According to HSE, CaPtS3 (P63/mmc) has a calculated VBM–CBM gap of 1.09 eV.